Computed values

| crystal | space group | case | theory | min. optical phonon freq. at Γ (imag. as negative) [1/cm] |
|---|---|---|---|---|
| lithium barium orthosilicate | I-42m | - | rigid-ion Morse (force field) | 139.0 |
| WPt7 | I4/mmm | - | EAM (force field) | 66.23 |
| Cu2MoO4 | Fd-3m | - | SevenNet-l3i5 (machine-learned potential) | 12.75 |
| BaSrSnS4 | P21/m | - | PET-MAD-S 1.6 (machine-learned potential) | -63.88 |
| W2Re2S7Te | Pm | - | rVV10 | 22.35 |
| HgHfN2 | P3m1 | - | r2SCAN+D3(BJ)-ATM | -69.86 |
| YI3 | P63/m | on the lattice of NpI3 | PBEsol | 52.78 |
| Ca4Au4AlCd | Pmmm | - | PET-OMat-S (machine-learned potential) | 43.83 |